In2Cu5Ir5 [P2/c], 2 + 2 superlattice
functional: DFT (r2SCAN)
Cu–neighbour distance averaged over the 12 closest atoms: 2.727 Å
Ir–neighbour distance averaged over the 12 closest atoms: 2.728 Å